DFT results

crystal; case; theory; remark; ΔG‡(25 °C, largest rise from reactants or any earlier minimum) [kJ mol⁻¹]; log10(k_Eyring/s⁻¹) per bond at 25 °C with 1 mol/L etchant
oxidative reaction of H₂O₂ with the Si–H bond of the silicon model cluster SiH(SiH₃)₂–H in aqueous medium; etchant 1 mol dm⁻³, 1 additional explicit solvent water, stepwise oxidation; LC-ωPBE-D3(BJ)/SMD//B3LYP-D4; this method missed its lab check; 174.5; -17.8